clean Ru(0001), tricarbonyl(trimethylenemethane)ruthenium adsorbed on a full inhibitor layer of CF3C2H4SH (bound by CF3C2H4SH → C3H4SF3* + ½ H2; 5.7 per nm²), less one molecule per cell,, slab cell with a surface area of 1.57 nm² | transition-state theory on optB88-vdW//r2SCAN+rVV10 (remark: not checked against measurements; the reference layer relaxed to a lower form; with estimated vibrations) | Arrhenius activation energy of molecular desorption at 250 °C 0.73 eV | log10 k$_{des}$ (k$_{des}$ in s⁻¹) for desorption of the intact molecule at 150 °C 8.9 | log10 k$_{des}$ (k$_{des}$ in s⁻¹) for desorption of the intact molecule at 250 °C 10.6 | log10 k$_{des}$ (k$_{des}$ in s⁻¹) for desorption of the intact molecule at 350 °C 11.7
amorphous HfO2 with 6.7 OH per nm², reaction O-[C6H12BO2]* + Hf(NMe2)4 → O-Hf(NMe2)3* + [C6H12BO2]NMe2 (Hf(NMe2)4 = tetrakis(dimethylamido)hafnium) at a full inhibitor layer of pinacolborane (bound by HBpin + H* → BC6H12O2* + H2; 3.3 per nm²), less one molecule per cell,, 1.19 nm² cell, gas at 10 Pa | transition-state theory on rev-vdW-DF2//r2SCAN+rVV10 (remark: not checked against measurements; from a constrained structure, not a true saddle; one patch of a glass that a learned potential made; the true top may be higher; with estimated vibrations) | common logarithm of the net per-site reaction rate in s⁻¹ at 150 °C, competition from other reactions ignored -20.3 | common logarithm of the net per-site reaction rate in s⁻¹ at 250 °C, competition from other reactions ignored -17.9 | common logarithm of the net per-site reaction rate in s⁻¹ at 350 °C, competition from other reactions ignored -16.3
clean W(110), bis(cyclopentadienyl)dihydridomolybdenum adsorbed on a full inhibitor layer of aniline (bound by aniline → C6H6N* + ½ H2; 2.7 per nm²), slab cell with a surface area of 1.48 nm² | optB88-vdW//r2SCAN+rVV10 (remark: not checked against measurements) | adsorption energy for molecular (undissociated) adsorption, negative if favorable -1.00 eV
clean (100) surface of TiN, reaction [C6H6N]* + InCp → C5H5* + [C6H6N]In (InCp = (cyclopentadienyl)indium) at a full inhibitor layer of aniline (bound by aniline → C6H6N* + ½ H2; 4.5 per nm²), slab cell with a surface area of 1.78 nm² | rev-vdW-DF2//r2SCAN+rVV10 (remark: not checked against measurements; from a constrained structure, not a true saddle) | apparent activation energy relative to the separated reactants 3.96 eV